Calculated properties

Task: estimate the RPBE result for a 3-atom Ni cluster on θ-TaN(0001) with a full layer of NH in the sites of the next N (lowest-energy isomer identified, without surface reaction) (remark: the same calculation in r2SCAN+rVV10 missed its lab check; rests on an intact structure that is metastable against reacting with the surface; an idealized termination).
Answer: cluster binding energy per atom vs. separated adatoms on the surface (positive = bound) 0.65 eV, formation energy per metal atom (reference: bulk metal) 1.76 eV and cohesive energy per atom of the adsorbed cluster, including its bonding to the surface, vs. free atoms (positive = bound) 2.38 eV

Q: What does LAK on r2SCAN geometries give for an In atom (bonded to 5 O; 2.68 Å from the defect) at two interstitial H from a split H2 (charge 0; as one H on metal and a hydroxyl; the metals nearest to either H are Zn at 1.7 Å, Zn at 1.8 Å, In at 2.7 Å, Zn at 2.7 Å and Zn at 2.7 Å) in amorphous In-Ga-Zn oxide (In:Ga:Zn = 5:1:6) (remark: such values missed their lab check, which had only other elements; a learned potential made the glass)?
A: The quadrupole coupling constant C_Q of ¹¹⁵In is -185 MHz.

Task: estimate the r2SCAN + T-matrix and Boltzmann transport result for Cu replacing Sn (CuSn) in tetragonal rutile tin(IV) oxide (charge state -1, 2 unpaired electrons, free-carrier scattering neglected, defect concentration 1 × 10²⁰ cm⁻³, directionally averaged) (remark: this method missed its lab check on dopants that give free carriers; leaves out scattering by the defect's spin or reorientation).
Answer: LTC at 300 K with the defect modelled solely by its mass difference ΔM 43.4 W/mK

Task: estimate the r2SCAN ΔSCF result for an O atom (neighbours In at 2.13 Å (which has 4 O), In at 2.16 Å (6 O), In at 2.19 Å (5 O); 2.75 Å from the defect) at interstitial H (charge -1; as H on metal; nearest metals In at 1.8 Å, In at 2.0 Å, In at 3.1 Å, In at 3.2 Å and In at 3.2 Å) in amorphous In₂O₃ (remark: not checked against measurements; a learned potential made the glass; usually not the lowest form at this charge; without the cell's charged background, about 0.2 eV higher per unit of positive charge).
Answer: ΔE_B(O 1s) with respect to the pristine-film O average -0.70 eV

Task: estimate the rev-vdW-DF2 result for an ordered monolayer of C6H6O (R-OH → RO* + H*, R = phenyl, H* on a surface anion) on bare monoclinic WO3(001) (1.84 molecules per nm², 1 per cell) (remark: not checked against measurements; protons moved, so the layer isn't quite the equation's product).
Answer: SAM formation energy per molecule vs the unfunctionalized surface and gas-phase precursor (negative if exothermic) -1.18 eV and areal reaction energy ΔE/A (uncoated surface and gas as reference, ΔE < 0 favorable) -2.2 eV/nm²

Q: What does LAK on r2SCAN geometries give for an O atom (bonded to 3 In and 1 Ga at 1.95 to 2.20 Å) in amorphous oxide with a metal composition of In:Ga:Zn = 4:1:1 (pristine, quenched model 5) (remark: such values missed their lab check; a learned potential made the glass)?
A: The ¹⁷O C_Q is 2.69 MHz.

Task: estimate the r2SCAN+rVV10 result for the band of the Si-O stretch of OH bonded to Si (mixed with the motion of the slab's own bonds; the 2nd highest in wavenumber of 3 such; 2 modes per cell) at the reacting site after the step O-H* + HfCl4 → O-HfCl3* + HCl on a-SiO₂ surface at a coverage of 4.1 OH/nm² (computational cell 1.5 nm² in area) (remark: not checked against measurements; one small patch, and a learned potential made the glass; the product may have lower forms).
Answer: IR intensity per cell from the dynamic dipole normal to the surface 43 km/mol

Q: What does BEEF-vdW on rescaled rev-vdW-DF2 geometries give for Ni in place of one Si atom 0.7 Å below the Si/Ti-terminated TiSi(210) surface (axes b < c < a) (remark: the same calculation in rev-vdW-DF2 missed its lab check on pure metals)?
A: The substitution energy relative to bulk Si and ferromagnetic bulk Ni is 1.06 eV and the E_segr from a like site at 5.0 Å depth to this site (negative if exothermic) is 0.15 eV.